substitutionally In-doped MgZnO2 (Pmc21, 12.5% of Zn sites, 2.6×10²¹ cm⁻³), non-SOC calculation, ordered alloy host at its undoped r2SCAN lattice constants, periodic neutral impurity array by DFT (r2SCAN) (remark: the same calculation in HSE06 missed its lab check) → optical bandgap increase with EF raised rigidly in the undoped host bands to give the same electron count 1.588 eV, m*_opt (undoped host, rigid bands, same electron concentration) 0.601 m_e, bare plasma frequency ωp of the pristine host under rigid-band n-type doping to the same carrier density 2.46 eV
theta-alumina, H-Hf pair (H_i–Hf_Al), charge -1, spin 1/2, on the Al site with 6 O at a mean 1.93 Å, about Cs symmetry, nucleus: O with 3 Al at 1.79 Å, 3.27 Å from the atom with the most spin by hybrid DFT (HSE06) → ¹⁷O A-tensor eigenvalue of smallest magnitude -8.31 MHz, principal component of A(¹⁷O) with the second-largest magnitude -8.59 MHz, ¹⁷O principal hyperfine coupling constant (largest in magnitude) -13.5 MHz, core-polarization contribution to the ¹⁷O isotropic hyperfine coupling constant 0.99 MHz
a-GaZnO (Ga:Zn = 1:1), interstitial H (charge 0; as H on metal; nearest metals Zn at 1.8 Å, Zn at 1.9 Å, Zn at 3.0 Å, Ga at 3.2 Å and Zn at 3.3 Å) by hybrid DFT (HSE06) (remark: not checked against measurements; a learned potential made the glass; the structure isn't a minimum in HSE06) → negative-U indicator E(q) − [E(q+1) + E(q−1)]/2, positive if this form is never stable, counting only the hydride at -1 2.24 eV
the reaction CO* → C* + O* on Si-terminated NbSi2(10-12) precovered with 13.7 Si per nm², 1.53 nm² cell by rev-vdW-DF2 (remark: not checked against measurements; the surface itself rearranges; the layer has a lower arrangement that the search missed) → ΔrE for separately adsorbed species -1.27 eV
substitutional Cl (for Al) at the NiAl/wurtzite-AlN (110)/(000-1) coincidence interface, AlN N-terminated, most compressed Al site substituted (one solute per 0.93 nm²), 8:11 commensurate cells, misorientation 12.4°, AlN strains 3.7% and -2.7% by DFT (r2SCAN) (remark: not checked against measurements; an idealized interface, with no sites tried inside the AlN) → solute segregation energy, referenced to a substitutional site in bulk NiAl (negative values favour segregation) -2.47 eV
amorphous In-Ga oxide (In:Ga = 1:5), O atom (bonded to 1 In and 2 Ga; 2.37 Å from the defect) at an O vacancy holding one H (charge +1; as H on metal; the missing O was bonded to 3 Ga; nearest metals Ga at 1.5 Å, Ga at 1.9 Å, Ga at 3.4 Å, Ga at 3.6 Å and Ga at 3.6 Å) by DFT (r2SCAN) (remark: such values missed their lab check; a learned potential made the glass; includes a lasting rearrangement of the glass) → ¹⁷O quadrupole coupling C_Q (eQV_zz/h) 4.26 MHz, electric field gradient asymmetry parameter 0.70
antiparallel bilayer of GaSe-type InS on SnSe2 with its upper layer shifted 1/6 of the cell's long diagonal from AbC CbbC stacking, site letters ordered from the bottom, upper-case letters for anions, strained to a shared in-plane lattice, AbC AccA configuration at 1/3 by r²SCAN+rVV10 (remark: not checked against measurements) → energy relative to AbC AccA stacking 49.94 meV per unit cell, interlayer separation measured between the facing planes of atoms 3.502 Å, electrostatic potential offset between vacuum plateaus (top minus bottom) 8.4 mV
Si2Cl6 surface species on the mixed Ni–Si termination of NiSi(111) with cyclopentadienyl (Cp) preadsorbed at an areal density of 1.9 nm⁻², supercell area of 1.54 nm² by rev-vdW-DF2 → intra-adsorbate Cl–Si bond length 2.05 Å, intra-adsorbate Si–Si bond length 2.37 Å
CH3CHCHCH2 adsorbed on Rh(100) by RPBE//rev-vdW-DF2 (remark: the same calculation in rev-vdW-DF2 missed its lab check) → formation energy referenced to gas-phase CH4 and H2 3.54 eV
hydroxylated C-type (bixbyite) In2O3(111) with 3.4 bridging OH per square nanometre, etch step *In + *OH + HF(g) + NH3(g) → *In-F + H2O(g) + NH3(g) (HF turning OH into H2O, with NH3 as the proton's relay), cell area 1.78 nm² by r²SCAN+rVV10 (remark: not checked against measurements) → combined adsorption energy E_ads of both molecules in the pre-reaction complex (negative if favourable) -2.01 eV, reaction energy ΔEr (free reactants → free products) 0.04 eV, rxn energy (sep. reactants → sep. products, best site found) -0.41 eV, energy change on forming the adsorbed products from the separated reactants -1.82 eV
gaseous Ti(vinyl)(NMe2)3, name: tris(dimethylamido)(vinyl)titanium by B2GP-PLYP-D3(BJ)//ωB97X-D3(BJ) (remark: not checked against measurements) → IP_vert 7.83 eV, adiabatic ionization energy (AIE) including structural rearrangement of the cation 7.01 eV, EA_adiab 0.21 eV, vertical electron detachment energy of the anion 0.72 eV
GaN (gallium nitride), Be-Li pair (Be_i–Li_Ga), charge +1, spin 1/2, about Cs symmetry, nucleus: Ga with 4 N at 1.89 to 2.03 Å and 1 Li at 2.28 Å, 2.03 Å from the atom with the most spin by PBEsol on HSE06 geometries (remark: the isotropic part lacks core polarization) → isotropic hyperfine parameter a(⁶⁹Ga) -55.0 MHz, anisotropic part (A∥ − a_iso)/2 of the ⁶⁹Ga hyperfine interaction 2.10 MHz
In-Ga-Zn oxide (amorphous, 1:1:4 metal atomic ratio), Zn atom (bonded to 4 O; to 5 O without the defect; 2.46 Å from the defect) at an O vacancy holding one H (charge +1; as H on metal; the missing O was bonded to 2 Ga and 2 Zn; nearest metals Ga at 1.8 Å, Ga at 1.9 Å, Zn at 2.5 Å, Zn at 2.7 Å and Zn at 3.3 Å) by DFT (r2SCAN) (remark: such values missed their lab check; a learned potential made the glass; includes a lasting rearrangement of the glass) → ⁶⁷Zn C_Q -13.1 MHz, electric field gradient asymmetry parameter 0.49
bare Pt(111), ordered monolayer of the phosphonic acid C8H19O3P (R-PO(OH)2 → RPO3* + H2, R = octyl), 5 molecules per nm², 1 per cell by rev-vdW-DF2 → number of gauche torsions along the tails, Ng 0 per cell, average number of bonds between adsorbate and surface, Nb 3 per molecule, average adsorbate–substrate bond length d(O–Pt) 2.06 Å
a-HfO2 (6.7 OH/nm²), Cl atom (in CH3Cl2Si; bonded to Si; one of 2 alike) of reacted SiMeCl3 (split into CH3Cl2Si (on O) and Cl (on Hf)), surface concentration Γ = 0.84 nm⁻² by r²SCAN+rVV10 (remark: one small patch, and a learned potential made the glass; other products may be lower) → Cl–Si bond length 2.07 Å, vertical position with respect to the top non-H surface atom prior to adsorption 1.6 Å
CH3OH/HfSi(210) (Si termination, lattice parameters b < c < a) by rev-vdW-DF2 → change in zero-point energy upon adsorption 0.05 eV, net atoms-in-molecules (AIM) charge of the adsorbate -0.03 e, Δφ on adsorption at 1.07 nm² per adsorbate -0.71 eV, highest harmonic wavenumber of the adsorbate 3501 cm⁻¹
transition state of the gas-phase ligand exchange Rh(hfac)(CO)2 + SiH2Cl2 → RhCl(CO)2 + SiH2ClOC(CF3)(CHC(CF3)(O)), singlet path; hfac: hexafluoroacetylacetonate by ωB97X-D3(BJ) → imaginary-mode wavenumber (magnitude) 131 cm⁻¹, total Hirshfeld charge of the reactant 1 fragment 0.16 e
RuH(PF3)3(ads) → Ru(PF3)3(ads) + H(ads) on RuAl(110) with mixed Al/Ru termination by RPBE//rev-vdW-DF2 (remark: the saddle has no imaginary mode on a rigid slab) → forward barrier Ea,fwd, referenced to the adsorbed reactant 0.04 eV
the reaction NH2* → NH* + H* on Al/Cu-terminated θ-CuAl2(101) by r²SCAN+rVV10//rev-vdW-DF2 (remark: the same calculation in rev-vdW-DF2 missed its lab check) → forward barrier Ea,fwd, referenced to the adsorbed reactant 1.61 eV
interstitial-type O defect near the boundary of non-crystalline HfO2 on non-crystalline Al2O3, 1.7 Å from interface 1 on the a-Al2O3 side, q = +2: 2 Al + 1 Hf neighbours, q = -2: 3 Al neighbours, EF = E_VBM(a-HfO2), O2 molecule as reference by hybrid DFT (HSE06) (remark: one site in one model; includes a wider rearrangement of the stack; its depth differs with its charge; not checked against measurements) → ΔEf, charge state -2 5.06 eV
zinc blende Al0.75Sc0.25N:As with As on 8.33% of anion sites, stress-free, Al36Sc12N44As4 SQS supercell, one configuration by HSE06 on r²SCAN+rVV10 geometries (remark: not checked against measurements) → highest occupied level relative to that of the wurtzite phase, aligned at the anions -0.14 eV, CBM relative to wurtzite CBM (aligned at the anions) -0.16 eV
non-polar Pbcn phase of HfO2 with 6.25% of the cations replaced by Al and 6.25% by V, stress-free, Hf28Al2V2O64 SQS supercell, one configuration by r²SCAN+rVV10 → effective coordination number of O 2.8, average bond length lav of O 2.037 Å
bare TiN(100), one impact of a neutral 25 eV Cl atom, incident along the normal, on a line that passes 1.08 Å from N at the top and 1.12 Å from Ti 0.2 Å below the top, slab at 0 K, at the moment of the greatest force on the projectile by r²SCAN molecular dynamics (remark: one trajectory, not a mean) → force on the bombarding species 39.1 eV/Å, distance between the projectile and the nearest Ti atom 1.57 Å, depth of the projectile relative to the highest host atom (positive below, negative above) -0.89 Å
amorphous In-Zn oxide (In:Zn = 5:1), O atom (bonded to 2 In and 2 Zn; 3.53 Å from the defect) at an O vacancy holding one H (charge +1; as H on metal; the missing O was bonded to 4 In; nearest metals In at 2.0 Å, In at 2.3 Å, In at 2.5 Å, In at 2.9 Å and Zn at 3.4 Å) by DFT (r2SCAN) (remark: such values missed their lab check; a learned potential made the glass) → ¹⁷O quadrupole coupling C_Q (eQV_zz/h) 2.90 MHz, electric field gradient asymmetry parameter 0.72
Si0.5Ge0.5(100)-(2×1):H, one H per dimer atom, with an Cl areal density of 3.3 nm⁻² replacing H, recoil ejection of Cl from the surface, outward normal impulse on an outermost chlorine atom bound to 1 surface silicon atom, recoil energy 5.075 eV, one trajectory in a 1.22 nm² simulation cell at 0 K by r²SCAN molecular dynamics → peak restoring force on Cl 2.57 eV/Å, upward displacement of the Cl atom at maximum force 0.60 Å, polar angle of the outgoing velocity as the Cl comes free 20 deg, E_kin,∥(Cl) on clearing the surface 0.07 eV, substrate kinetic energy as the chlorine atom escapes from the surface 0.39 eV, Δr_max of the slab atoms as the ejected Cl comes clear 0.28 Å
a-GaZnO (Ga:Zn = 1:5), O atom (bonded to 4 Zn; 2.65 Å from the defect) at an O vacancy (charge +2; the missing O was bonded to 5 Zn; nearest metals Zn at 2.3 Å, Zn at 2.3 Å, Zn at 2.4 Å, Zn at 2.6 Å and Zn at 2.7 Å) by HSE06 on r²SCAN geometries (remark: such values missed their lab check; a learned potential made the glass; includes a lasting rearrangement of the glass) → ¹⁷O quadrupole coupling C_Q (eQV_zz/h) -3.14 MHz
InP (indium phosphide), O-O pair (O_P–O_P), charge 0, C2v symmetry, local vibrational mode: the 3rd highest of 5, shared by the defect's O and O by DFT (r2SCAN) (remark: less sure, as it changed much with one k-point) → ω_harm 368 cm⁻¹, harmonic frequency with ¹⁸O replacing ¹⁶O at both O sites of the defect 351 cm⁻¹
AlH2(CH3) adsorbed on Al-terminated NiAl(100) by rev-vdW-DF2 → shortest bond from adsorbate Al to surface Al 2.78 Å, shortest H–Al bond length between adsorbate and surface 1.70 Å, intra-adsorbate Al–C bond length 1.97 Å, intra-adsorbate C–H bond length 1.10 Å, longest Al-H bond length in the adsorbate 1.82 Å
aqueous-phase reaction of OH⁻ with SiH2(SiH3)-SiH3 (Si cluster model) that breaks the Si-Si bond, extra explicit waters: 4, etchant: 1 M, mechanism: associative by PBE0-D3(BJ)/SMD//B3LYP-D4 (remark: this method missed its lab check) → ΔG of the product complex vs. separated reactants (25 °C) -51.8 kJ/mol
zinc-blende silicon carbide, vanadium at the Si position, ground-state configuration in each charge state by hybrid DFT (HSE06) (remark: a charge isn't stable at this strain; not checked against measurements) → charge transition level ε(0/-1) relative to the VBM at -2% biaxial strain in the (001) plane, most favorable defect orientation 2.158 eV
interstitial Co in amorphous Zr2Al2O7, in charge state +2, mean value across supercells by DFT (r2SCAN) (remark: a learned potential made the glass) → q_Bader(Co) at the migration saddle 1.23 e, net spin moment at the transition state of migration 3 Bohr magnetons, distance from Co to its nearest atom at the transition state of migration 1.89 Å, distortion energy of the amorphous matrix at the saddle point for migration 3.27 eV
reaction SiH3N(CH3)2* → N(CH3)2* + SiH3* on Si-terminated TaSi2(10-12) precovered with 3.9 N(CH3)2 per nm², supercell area of 1.53 nm² by RPBE//rev-vdW-DF2 (remark: the barrier may be far too high, as the path may not begin at the reactant's lowest pose; the layer rearranges into a higher form than its reference, and a lower one may exist; a lower path, on which other bonds change too, may exist; it binds differently on the clean surface) → transition-state destabilisation relative to the clean surface, both energies referenced to the gas (positive = less stable) 2.49 eV